First-principles data

Q: What does r2SCAN meta-GGA give for antimony incorporated on the silicon sublattice (Sb_Si) in CuSiY (Pmmm) (1 out of 8)?
A: The lattice constant a is 3.936 Å, the lattice constant b is 4.092 Å, the lattice constant c is 7.118 Å, the mean distance from the doped site to its 3 nearest neighbours is 2.519 Å and the change in volume per atom is 2.552 %.

Q: What does HSE06 hybrid DFT give for neutral antisite lanthanum on the indium sublattice (La_In) (11-fold site) in In₅LaRu (P4/mmm) (cell size N_atoms = 28)?
A: The density of states within about 0.4 eV of the Fermi level is 0.352 states/eV per atom.

Q: What does DFT (PBEsol) give for iridium incorporated on the rhodium sublattice (Ir_Rh) (next to 8 Rh and 4 V) in GaRh₆V (P4/mmm) (1 out of 24)?
A: The density of states within about 0.4 eV of the Fermi level is 0.896 states/eV per atom.

Task: estimate the r2SCAN+D3(BJ) result for a 2D sheet of C₂N₂H₅Cl (Cmc2₁) (3 layers thick).
Answer: cleavage energy 0.39 J/m²

Q: What does DFT (PBEsol) give for the (112̄0) BCNa surface (P6₃/mmc) (7.0 Å thick film)?
A: The surface energy is 1.55 J/m².

Task: estimate the r2SCAN+rVV10 result for PSr₂ (R3̄m).
Answer: volume 42.2 Å³ per atom

Q: What does rVV10 give for sulfur incorporated on the selenium sublattice (S_Se) (site 3 of 7) in Nb₂Se₇TeW₂ (P1) (1 out of 14)?
A: The substitution energy is -0.54 eV.

Task: estimate the r2SCAN+D3(BJ)-ATM result for C₄Ge₂SiSn (I2₁2₁2₁) (remark: doubtful: it includes the strain energy of another functional's geometry).
Answer: formation energy 0.27 eV per atom